Computed values

| formula | space group | system | observed | functional | remark | calculated minimum vertical band gap [eV] |
|---|---|---|---|---|---|---|
| CsCl-type caesium auride | Pm-3m | +1.2% [001] uniaxial strain | - | HSE06@PBE | - | 1.970 |
| 3C-carborundum | - | +2.4% [001] uniaxial strain | unstrained SiC (cubic, F-43m): smallest direct gap 6.0 eV (300 K) | GLLB-SC | - | 5.508 |
| SrAl2HfO6 | P4/mmm | - | - | HSE | - | 4.329 |
| tetragonal magnesium dihydride | - | at 8 GPa | - | PBE0 | - | 6.787 |
| AlGa2P3 | Imm2 | at 8 GPa | - | HSE06@PBE | - | 2.587 |
| calcium metastannate (CaSnO3) | R-3 | at 3 GPa | - | PBE+D3(BJ) | - | 3.150 |
| strontium titanium trioxide (SrTiO3) | P4mm | - | SrTiO3 (cubic perovskite, Pm-3m): smallest direct gap 3.75 eV (Γ-Γ) | GGA-PBEsol | - | 2.284 |
| Li2TaNbO6 | R3 | - | - | LAK | - | 4.170 |
| In3AlP3Sb | Amm2 | - | - | r2SCANh | - | 1.021 |
| Na2CO3 | C2/m | +0.75% biaxial strain in the (001) plane | - | PBEsol+D3(BJ) | - | 4.224 |
| Al7P4As3 | R3m | R3m ordering, 29% unlike pairs | - | DFT-LDA | - | 1.992 |
| Ga5AsSb4 | I-4 | - | GaAs0.2Sb0.8 (alloy, F-43m): band gap 0.68 eV (polycrystal, 300 K, optical) | GGA-PBE | doubtful: the gap is so narrow that the bands may be crossed or inverted | 0.095 |